Simulation summary

CHC(CH)O + O → CHC(C)O + OH reaction with all species adsorbed on Ru(10-15); r2SCAN+rVV10//rev-vdW-DF2 (remark: not checked against measurements); reaction energy relative to isolated adsorbed species, without coadsorbate interactions 0.05 eV
HCl(a) → Cl(a) + H(a) dissociation step on the Mo(110) facet; r2SCAN+rVV10//rev-vdW-DF2 (remark: not checked against measurements); reaction energy relative to isolated adsorbed species, without coadsorbate interactions -2.68 eV